r2SCAN run on BaSnS2(010) surface [P21/c], film 18.1 angstroms in thickness finished: ionization energy = 4.0 eV
PBE run on ilmenite CdSnO3 [R-3], (0001) surface, 15.0 Å film finished: ionization energy = 6.4 eV
HSE06 run on As2Se3 [P21/c], sheet, 2 layers finished: ionization energy = 5.6 eV
r2SCAN run on anatase-type zirconia(110) surface, film 8.5 angstroms in thickness finished: ionization energy = 6.6 eV
rev-vdW-DF2 run on GeBiInTe4 [R3m], isolated sheet, 1L (remark: doubtful) finished: ionization energy = 5.4 eV
r2SCAN run on ZrGeTe4(110) surface [Cmc21], film 7.7 angstroms in thickness finished: ionization energy = 4.9 eV
r2SCAN+D3(BJ) run on ordered W0.5Mo0.5Te2 [Cm], isolated sheet, 1L finished: ionization energy = 4.9 eV
PBE+D3(BJ) run on theta-alumina(100) surface, film 11.6 angstroms in thickness finished: ionization energy = 6.9 eV
SCAN run on Al2Ga4Se5S, sheet (remark: doubtful) finished: ionization energy = 6.2 eV
PBE0@PBE run on wurtzite gallium nitride(10-10) surface [P63mc], film 11.0 angstroms in thickness finished: ionization energy = 6.9 eV [experiment: GaN (P63mc): ionisation energy 7.5 eV (p-type; sum of electron affinity and band gap)]
PBEsol run on ordered Hf0.5Ti0.5Se2(010) surface [Pc], film 6.5 angstroms in thickness finished: ionization energy = 6.0 eV
vdW-DF-C09 run on LaYO3 (lanthanum yttrium oxide) [C2/m], (001) surface, film 17.2 angstroms in thickness finished: ionization energy = 5.0 eV
PBEsol run on ordered ZnS0.8Se0.2(100) surface [Imm2], film 7.7 angstroms in thickness finished: ionization energy = 6.0 eV
PBEsol run on CuInTe2 (copper indium telluride) [I-42d], (110) surface, film 6.6 angstroms in thickness finished: ionization energy = 4.8 eV
r2SCAN+rVV10 run on GeBiSbTe4 [R3m], isolated sheet, 1L (remark: doubtful) finished: ionization energy = 4.9 eV
HSE06@PBE run on antifluorite magnesium germanide(111) surface [Fm-3m], film 7.3 angstroms in thickness finished: ionization energy = 3.6 eV
PBE run on corundum-type indium oxide(0001) surface, film 4.9 angstroms in thickness finished: ionization energy = 5.6 eV [experiment: In2O3 (Ia-3): ionisation energy 8.15 eV]
PBEsol run on orthorhombic tridymite (SiO2) [C2221], (110) surface, 13.0 Å film finished: ionization energy = 6.5 eV [experiment: SiO2 (amorphous): ionisation energy 9.4 eV]
HSE06@PBE run on Cd2ZnS2Se(100) surface [Imm2], film 4.1 angstroms in thickness finished: ionization energy = 6.6 eV
HSE06@PBE run on ZnSiN2 (zinc silicon nitride) [P3m1], (11-20) surface, film 6.1 angstroms in thickness finished: ionization energy = 6.4 eV
PBE+D3(BJ) run on ordered SnS1.25Se0.75 [P3m1], isolated sheet, 1L (remark: doubtful) finished: ionization energy = 6.1 eV
PBEsol run on CuPt-ordered In0.5Ga0.5As(11-20) surface, film 8.3 angstroms in thickness finished: ionization energy = 5.0 eV
PBE run on zinc-blende CdSe [F-43m], (110) surface, 8.8 Å film finished: ionization energy = 5.7 eV [experiment: CdSe (phase not stated): ionisation energy 6.62 eV (single crystal, (110) face, 1x1 surface)]
revPBE run on Ga3PAsSb(100) surface [Imm2], film 8.1 angstroms in thickness finished: ionization energy = 4.6 eV
RPBE run on MgCd3SSe3(11-20) surface [R3m], film 10.6 angstroms in thickness finished: ionization energy = 5.8 eV
HSE06@PBE run on ordered Ba0.5Sr0.5Cl2(101) surface [P4/mmm], film 4.1 angstroms in thickness finished: ionization energy = 8.0 eV
rSCAN run on epsilon-indium sulfide(0001) surface, film 8.8 angstroms in thickness finished: ionization energy = 7.3 eV
revTPSS run on Pb4S2SeTe [C2/m], (100) surface, 21.1 Å film finished: ionization energy = 5.2 eV
PBE+D3 run on MgZn5O6 [P31m], (10-10) surface, 9.7 Å film finished: ionization energy = 6.3 eV
r2SCAN run on TaSiC2(11-20) surface [R3m], film 6.4 angstroms in thickness finished: ionization energy = 4.3 eV
LDA run on HfSnO4(100) surface [Cmmm], film 13.4 angstroms in thickness finished: ionization energy = 7.8 eV
LDA run on GeBi2Te4 [R-3m], sheet, 1 layer finished: ionization energy = 5.4 eV